First-principles data

| formula | symmetry | case | theory | remark | result |
|---|---|---|---|---|---|
| AlSc4N5 | R-3m | +2% biaxial strain in the (0001) plane, other dimensions held | PBE | - | strain energy per atom 13.71 meV per atom; avg. in-plane stress (+ = tension) 9.678 GPa |
| intermetallic AgGaSn | I4mm | - | PET-OMat-S (machine-learned potential) | without LO-TO splitting | highest-frequency Γ mode without LO–TO splitting 120 1/cm |
| Cd4SSe2Te | P3m1 | - | PET-OMat-S (machine-learned potential) | - | compression modulus 43 GPa |
| HfSiC2 | R3m | - | rSCAN | doubtful | electron band mass 0.60 m_e |